{"formula": "α-cristobalite SiO2(101) at a hydroxyl coverage of 4.9 nm⁻² (one OH per silanol Si)", "case": "reaction O-H* + SiH3(NiPr2) → O-SiH2(NiPr2)* + H2 (first ligand exchange), 1.63 nm² cell", "xc": "transition-state theory on HSE06-D3(BJ)//r²SCAN+rVV10 with a ωB97M-V cluster correction", "remark": "r2SCAN+rVV10 missed its lab check on barriers", "base-10 logarithm of the forward reaction rate constant (s⁻¹) from the adsorbed complex at 100 °C": -10.3, "base-10 logarithm of the forward reaction rate constant (s⁻¹) from the adsorbed complex at 200 °C": -5.6, "base-10 logarithm of the forward reaction rate constant (s⁻¹) from the adsorbed complex at 300 °C": -2.5, "base-10 logarithm of the forward reaction rate constant (s⁻¹) from the adsorbed complex at 400 °C": -0.4}
{"formula": "InGaZnO4 (amorphous, low density, 5.24 g/cm³)", "case": "O atom (bonded to 1 In and 2 Ga at 1.81 to 2.14 Å), defect-free, quenched sample 2", "xc": "HSE06 on r²SCAN geometries", "remark": "such values missed their lab check; a learned potential made the glass", "¹⁷O QCC (C_Q) [MHz]": 5.42}